Computed values

| formula | symmetry | theory | onset of direct absorption at 1 per μm [eV] | calculated onset above band gap [eV] | onset of direct absorption at 10 per μm [eV] | direct absorption at 589 nm [per μm] | efficiency of an ideal solar cell 0.5 μm thick by direct absorption [%] |
|---|---|---|---|---|---|---|---|
| C14H6CuN7 | C2221 | r2SCAN+rVV10 shifted to the HSE06 gap | 3.36 | 0.10 | 3.44 | 0.00 | 1.8 |
| CsBeCl3 | C2/m | r2SCAN+rVV10 shifted to the HSE06 gap | 7.56 | 0.20 | 7.84 | 0.00 | 0.0 |
| C3H5F5O2S | P21/c | r2SCAN+rVV10 shifted to the HSE06 gap | 6.48 | 0.05 | 8.34 | 0.00 | 0.0 |
| Cs2MgBr3Cl | Immm | r2SCAN+rVV10 shifted to the HSE06 gap | 5.51 | 0.17 | 6.45 | 0.00 | 0.0 |